{"formula": "monoclinic Ba2Y2O5", "sg": "C2/m", "case": "point defect Vac_Ba, in the growth limit that most favours this defect", "xc": "r2SCAN with HSE06 band edges", "remark": "further charges may be stable", "formation energy with Fermi level in mid gap [eV]": -0.14}
{"formula": "hexagonal Hf2Fe12P7", "sg": "P-6", "xc": "DFT (r2SCAN)", "volume [Å³/atom]": 11.6}
{"formula": "BaAg4Te3", "sg": "P4/mmm", "case": "(102) surface, ending in Ag over AgTe", "xc": "r2SCAN+rVV10", "surface energy [J/m2]": 0.34}
{"formula": "monoclinic AgInW2O8", "sg": "P2/c", "case": "point defect Nb_W", "xc": "hybrid DFT (HSE06)", "remark": "further charges may be stable", "transition level above valence band (0/-1) [eV]": 0.68, "transition level below conduction band (0/-1) [eV]": 2.84}